Computed values

rev-vdW-DF2 gives the reaction Ru(C2H5)Cp(CO)2* → Ru(cyclo[CCHCHCHCH])(C2H5)(CO)2* + H* on Ru(10-15) precovered with 8.9 NH per nm² (1.69 nm² cell) (remark: this method missed its lab check on clean surfaces' barriers) an activation barrier relative to the adsorbed reactant of 1.09 eV and an apparent activation barrier, referenced to the gas-phase reactant of -0.54 eV.
r2SCAN+rVV10//rev-vdW-DF2 gives the elementary step MoO2Br2* → MoO2Br* + Br* on H-covered Mo(110) with 10.7 preadsorbed H atoms per nm² (lateral cell area: 1.12 nm²) (remark: the same calculation in rev-vdW-DF2 missed its lab check on clean surfaces' barriers; it may split as it lands; the layer rearranges into a higher form than its reference, and a lower one may exist) an activation barrier relative to the adsorbed reactant of 0.22 eV.